DFT results

Calculations on a Pt atom occupying a Si lattice site (PtSi) in 4H-silicon carbide (4H polytype, Si(h) site, q = +2, no phonon-carrier scattering, defect concentration 1×10²⁰ cm⁻³) with PBEsol (partly with r²SCAN force constants) + T-matrix and Boltzmann transport (remark: the same calculation in r2SCAN missed its lab check on dopants that give free carriers; the defect's scattering is probably a little low; from a small supercell, whose images affect the defect strongly) yield an avg. phonon-defect scattering rate (ΔIFC only, f = 2 THz) of 0.11 ns⁻¹, an avg. phonon-defect scattering rate (ΔIFC only, f = 3 THz) of 0.59 ns⁻¹, an avg. phonon-defect scattering rate (ΔIFC only, f = 4 THz) of 2.0 ns⁻¹, an avg. phonon-defect scattering rate (ΔIFC only, f = 6 THz) of 22 ns⁻¹, an avg. phonon-defect scattering rate (ΔIFC only, f = 8 THz) of 120 ns⁻¹ and an avg. phonon-defect scattering rate (ΔIFC only, f = 12 THz) of 71 ns⁻¹.